First-principles data

Calculations on the cobalt nickel silicide Co4NiSi10 (Immm, no. 71) ((001) in-plane biaxial strain of -1.6%) with GGA-PBEsol yield a mean atomic volume of 12.4 Å3/atom.
With GGA-PBEsol, we obtain for the indium scandium nitride InSc3N4 (C2/m, no. 12) a mean distance between the indium site and the 6 closest atoms of 2.315 Å.
With GGA-PBEsol, we obtain for FePtPdNi (Pmmm) (-1.5% biaxial strain in the (010) plane) a maximum distance from Fe to its first-shell neighbors of 2.688 Å and an ε⊥ (normal to the (010) plane) of 1.698 %.
With HSE, we obtain for the nickel bismuth tin oxide NiBi2SnO6 (Cm, no. 8) (remark: not the ground state) a magnetic moment per atom of 0.20 μB/atom.
With PBE+U, we obtain for intermetallic GdGaAl4 (P6322, no. 182) a maximum site-projected spin moment of 6.960 Bohr magnetons.
With GGA-PBEsol, we obtain for a freestanding sheet of tin monoselenide (remark: without LO-TO splitting) a maximum zone-center phonon frequency (no LO-TO splitting) of 198 1/cm.
With GGA-PBEsol, we obtain for FMg2ScSe3 (P-6m2, no. 187) ((0001) in-plane biaxial strain of -1.5%) a calculated smallest direct gap of 1.396 eV.
With GGA-PBE, we obtain for the titanium tungsten molybdenum sulfide Ti2WMoS8 (P3m1, no. 156) (under +2.4% shear between [1-100] and [11-20]) a calculated band-gap energy of 0.00 eV.
With BLYP, we obtain for InGaSe2 (I222) (remark: doubtful: it includes the strain energy of another functional's geometry) a heat of formation of -0.42 eV per atom.
Calculations on a freestanding sheet of SeTe3W2 with GGA-PBE yield a calculated smallest direct gap of 1.165 eV.
When unstrained HfTiO4 (Pbcn) is measured, the density is 7.21 g/cm³. With GGA-PBE, we obtain for hafnium titanate (I-4m2, no. 119) ((100) in-plane biaxial strain of -3%) a lattice parameter c of 9.858 Å, a calculated density of 6.419 g/cm³, a mean distance to the closest neighbouring atom of 1.965 Å, a shortest Hf–neighbor distance in the first coordination shell of 1.987 Å, a maximum distance from Hf to its first-shell neighbors of 2.198 Å and an ε⊥ (normal to the (100) plane) of 2.304 %.
Calculations on the hafnium tungsten nitride HfWN2 (P-6, no. 174) (under biaxial strain of -2.25% in the (0001) plane, other dimensions fixed) with PET-OMat-S (machine-learned potential) yield a strain-induced change in total energy of 26.16 meV per atom and a direction-averaged in-plane stress σip (positive for tension) of -16.67 GPa.
Calculations on WVSe4 (P-6m2) with PBE+D3(BJ) yield a calculated density of 7.789 g/cm³, a mean distance to the closest neighbouring atom of 2.508 Å, an a-axis length of 3.285 Å, a lattice parameter c of 12.56 Å and a mean distance between the selenium site and the 3 closest atoms of 2.508 Å.
Calculations on MgCd2Hg3Se6 (P3m1) (+3% uniaxial strain along [1-100]) with PET-OMat-S (machine-learned potential) yield a mean atomic volume of 30.1 Å3/atom.
With DFT-LDA, we obtain for intermetallic TaCu (P-6m2, no. 187) a C13 of 108.2 GPa, a C33 of 328.7 GPa, a C44 of 61.36 GPa, a Poisson's ratio (Voigt–Reuss–Hill average) of 0.371, a polycrystalline longitudinal sound velocity of 4.314 km s⁻¹ and an aggregate shear-wave velocity VS of 1.951 km s⁻¹.
Calculations on the gadolinium nickel silicide GdNi3Si2 (Imma, no. 74) with PBE+U yield a magnetic moment per atom of 1.22 μB/atom.